Calculated properties

compound & space group & system & theory & remark & transition level above valence band (+3/+2) [eV] & pressure coefficient of the transition level's height above the valence band (+3/+2) [meV/GPa] & pressure coefficient of the transition level's depth below the conduction band (+3/+2) [meV/GPa] \\
\hline
monoclinic HfO$_{2}$ & #14 & $\mathrm{N_{O}}$–$\mathrm{N_{O}}$ center, in its lowest form at each charge & HSE06 & the spin is unsure; its two charges lie on unlike sites or axes; not checked against measurements & 2.09 & -5 & 5 \\